Simulation summary

Compound & Symmetry & Functional & Density [g/cm^3] & ⟨d$_{NN}$⟩ [angstrom] & Lattice constant a [angstrom] & Lattice parameter c [angstrom] & Average Mn-site bond length (8 nearest neighbors) [angstrom] \\
\hline
Mn$_2$CoSc$_3$ & P4/mmm, No. 123 & DFT-PBEsol & 5.381 & 2.708 & 3.086 & 9.841 & 2.762 \\